{"formula": "V_O–H complex near the o-Hf0.5Zr0.5O2(100)/a-Al2O3 interface", "case": "0.0 Å into the a-Al2O3 from interface 1", "xc": "HSE06 hybrid DFT", "remark": "one site in one model; the passivant doesn't stay bonded at the defect; its depth differs with its charge", "M_tot (spin) for charge state +3 [μ_B]": 0.00, "nearest-neighbor distance of the H atom, to O, charge state +3 [Å]": 0.985, "net atomic charge on the H atom from IAO population analysis, charge state +3 [e]": 0.38}